At the DFT-PBEsol level, the band of the antisymmetric deformation of CH3 bonded to Ga (4 modes per cell) at the reacting site after the step O-SiMe3* + GaMe3 → O-GaMe2* + SiMe4 (earlier: SiMe3(NMe2) binds at O-H and loses NMe2 as HNMe2) on α-cristobalite SiO2(101) surface with 4.9 single silanol groups per nm² (simulation cell of 1.6 nm²) (remark: not checked against measurements; the product may have lower forms; rough, from few k-points) shows an infrared intensity (per cell, summed over both in-plane directions) of 12 km/mol. At the DFT-PBEsol level, the band of the umbrella of CH3 bonded to Ga (one mode per cell) at the reacting site after the step O-GaMe2* + H2O → O-GaMe(OH)* + CH4 (earlier: GaMe3 binds at O-H and loses Me as CH4) on a-InGaZnO4 (6.9 OH/nm²) (simulation cell of 1.2 nm²) (remark: not checked against measurements; one small patch, and a learned potential made the glass; the product may have lower forms; rough, from few k-points) shows an infrared intensity (per cell, summed over both in-plane directions) of 0.1 km/mol. At the DFT-PBEsol level, the band of the skeletal bend at C bonded to three C and Ru (the higher in wavenumber of 2 such; 2 modes per cell) at the reacting site after the step Si-H* + Ru(EtCp)(dmpd) → Si-Ru(EtCp)* + Hdmpd (dmpd = 2,4-dimethylpentadienyl) on Si(100)-(2×1), with one H on each dimer atom (1.2 nm² cell) (remark: not checked against measurements; the product may have lower forms) shows an infrared intensity (per cell, field normal to the surface) of 1.2 km/mol. At the rev-vdW-DF2 level, the band of the antisymmetric Mo-C stretch of C bonded to Co, three Mo and O (the higher in wavenumber of 2 such; one mode per cell) at the reacting site after the step CoCp(CO)2 → Co(C5H5)(CO)* + CO* on bare Mo(110) surface (simulation cell of 1.1 nm²) (remark: not checked against measurements; the product may have lower forms) shows an infrared intensity (per cell, field normal to the surface) of 0.3 km/mol. According to r2SCAN+rVV10, the band of the umbrella of CH3 bonded to N (3 modes per cell) at the reacting site after the step SiMe2(NMe2)2 → SiMe2(NMe2)* + NMe2* on bare α-Al2O3(0001) (1.4 nm² cell) (remark: not checked against measurements; other bonds also changed, which the equation doesn't show; the product may have lower forms) has an infrared intensity (per cell, field normal to the surface) of 0.5 km/mol. According to r2SCAN+rVV10, the band of the Hf-O stretch of O bonded to two Hf and Ru (mixed with the antisymmetric Hf-O stretch of O bonded to three Hf and Ru; Ru-O stretch of O bonded to two Hf and Ru; the higher in wavenumber of 2 such; one mode per cell) at the reacting site after the step O-H* + RuCp2 → O-Ru(C5H5)* + CpH on hydroxylated (-111) surface of monoclinic HfO2 with 2.3 terminal OH/nm² and 2.3 bridging OH/nm² (simulation cell of 1.3 nm²) (remark: not checked against measurements; the product may have lower forms; less sure, as it couples to atoms that were held) has an infrared intensity (per cell, field normal to the surface) of 37 km/mol. At the DFT-PBEsol level, the band of the rock of NH2 bonded to Hf and Si (mixed with the Si-N stretch of NH2 bonded to Hf and Si; one mode per cell) at the reacting site before the step N-HfCl(NH2)2* + NH3 → N-Hf(NH2)3* + HCl (earlier: HfCl4 binds at N-H and loses Cl as HCl, then NH3 replaces the grafted group's Cl with NH2, releasing HCl (twice)) on β-Si3N4(0001) covered with NH2 (6.0 nm⁻²) and NH (6.0 nm⁻²) (simulation cell of 1.5 nm²) (remark: not checked against measurements; less sure, as it couples to atoms that were held; rough, from few k-points) shows an infrared intensity (per cell, summed over both in-plane directions) of 39 km/mol.